Simulation summary

RuH2(PF3) adsorbed on Ru/Si-terminated CsCl-type RuSi(110) by rev-vdW-DF2 => shortest bond from adsorbate Ru to surface Si 2.22 Å, shortest bond from adsorbate Ru to surface Ru 2.67 Å, shortest bond from adsorbate H to surface Ru 1.83 Å, Ru-P bond length within the adsorbate 2.19 Å, F-P bond length within the adsorbate 1.58 Å, longest Ru-H bond length within the adsorbate 1.78 Å
RhSi (rhodium monosilicide) (space group Pnma), suspended (010)-oriented film, 0.31 nm in thickness,, 2 atomic layers thick, [001] transport direction, T = 300 K by PBEsol + non-self-consistent spin-orbit coupling on rescaled r2SCAN geometries (remark: not checked against measurements; very sensitive to the Fermi level) => ballistic conductance per width (Fermi level shifted by -0.2 eV) 3.67 G₀/nm, ballistic conductance per width (Fermi level shifted by -0.1 eV) 3.35 G₀/nm, ballistic conductance per width (Fermi level shifted by +0.1 eV) 2.05 G₀/nm, ballistic conductance per width (Fermi level shifted by +0.2 eV) 2.55 G₀/nm
gas-phase reaction W(NEt2)5 → W(NEt2)4 + NEt2 by a collision-limit estimate on ωB97M-V//PBE0-D3(BJ) (remark: not checked against measurements) => log10 of an upper bound on the high-pressure rate constant in s⁻¹ (200 °C) 4.5, log10 of an upper bound on the high-pressure rate constant in s⁻¹ (300 °C) 7.4, log10 of an upper bound on the high-pressure rate constant in s⁻¹ (400 °C) 9.4
monoclinic HfO2 (space group P21/c), P on O's site, on the O site with 4 Hf neighbours at a mean 2.20 Å, net spin 0 μB at charge +3 and 1 μB at charge +2, in a metastable form at charge +2 by HISS (remark: it has rearranged away from the named sites; one charge is never the lowest (negative U); such barriers missed their lab check, and real ones can be far lower) => Marcus capture barrier (electron capture at charge +3) 0.01 eV
amorphous In-Ga-Zn oxide (In:Ga:Zn = 2:1:1), O atom (of a hydroxyl; neighbours Zn at 2.06 Å (which has 5 O), Ga at 2.08 Å (5 O), In at 2.12 Å (6 O); H at 0.997 Å; 1.0 Å from the defect) at interstitial H (charge +1; as a hydroxyl; nearest metals Zn at 2.5 Å, Ga at 2.5 Å, In at 2.6 Å, Ga at 2.7 Å and In at 2.8 Å), 1 eV broadening, energy scale calibrated to ZnO's measured peak by r2SCAN with half a core hole (remark: such values missed their lab check; a learned potential made the glass) => onset of the O K-edge absorption (where the cross-section reaches 0.25 Mb) 534.36 eV, centroid of the O K-edge absorption (over 528 to 548 eV) 540.33 eV, peak energy of the O K-edge absorption (the only peak) 541.3 eV
*CH3CCH → *CH3CC + *H over Ir(111) by optB88-vdW//rev-vdW-DF2 (remark: the same calculation in rev-vdW-DF2 missed its lab check) => activation barrier from the adsorbed reactant 1.32 eV, energy of the transition state relative to the gas-phase reactant -1.58 eV
isolated W adatom on Cu(111) covered with 0.25 ML of S by r2SCAN+rVV10 (remark: this method missed its lab check on metal adatoms; the added element's arrangement is assumed) => adsorption energy from the free atom (negative if bound) -7.090 eV
tetragonal-phase (P4mm) PbZr0.5Ti0.5O3(001) with MoO2-terminated SrMoO3(001) top and bottom contacts shorted together, 17 cation planes thick, ending in PbO, ordered alloy, cubic perovskite SrMoO3 strained to fit the film, abrupt single-domain model by LDA on r2SCAN+rVV10 geometries (remark: the same calculation in HSE06 missed its lab check; sensitive to spin; carriers spilled into the film in r2SCAN+rVV10, so barriers and fields reflect a pinned band edge, not the interface) => electron barrier (interface that the polarization points away from) 0.58 eV, electron barrier (interface that the polarization points toward) -0.38 eV, hole barrier (interface that the polarization points away from) 1.77 eV, hole barrier (interface that the polarization points toward) 2.74 eV
monoclinic (P21/c) ZrO2 with N on 3.12% of the anion sites and H on 3.12% of the anion sites, supercell of Zr32O60N2H2, σ_ij = 0 for all components by DFT (PBEsol) => mean static permittivity (at fixed strain) 20.3, lowest principal static permittivity (at fixed strain) 17.2, middle principal static permittivity (at fixed strain) 21.4, highest principal static permittivity (at fixed strain) 22.4
SiClN(CH3)2 adsorbed on Si-terminated TaSi2(10-12) by optB88-vdW//rev-vdW-DF2 (remark: the same calculation in rev-vdW-DF2 missed its lab check) => formation energy (against CH4(g), NH3(g), SiH4(g), HCl(g) and H2(g)) -0.70 eV
amorphous MoO3 with an OH density of 4.1 nm⁻², as a model of native Mo oxide, reaction O-H* + HfCl4 → O-HfCl3* + HCl at a full inhibitor layer of 3-hexyne (bound by hexyne + H* → C6H11*; 2.7 per nm²), less one molecule per cell,, surface cell area 1.46 nm², p = 10 Pa by transition-state theory on optB88-vdW//r2SCAN+rVV10 (remark: not checked against measurements; a surface atom is drawn up, over an unknown barrier; from a constrained structure, not a true saddle; one patch of a glass that a learned potential made; the products lie above the transition state; with estimated vibrations) => Arrhenius activation energy of the reaction from the adsorbed state (250 °C) 0.28 eV, log10 of the rate constant of the reaction from the adsorbed state in s⁻¹ (250 °C) 10.4, log10 of the reaction probability per collision (250 °C) -0.1
neodymium-doped wurtzite AlN (16.7% of cation sites), stress-free, Al40Nd8N48 SQS supercell, one configuration, monodomain by DFT (r2SCAN) (remark: not checked against measurements) => elastic constant C11 300 GPa, elastic constant C12 131 GPa, elastic constant C13 107 GPa, elastic constant C33 309 GPa, elastic constant C44 86 GPa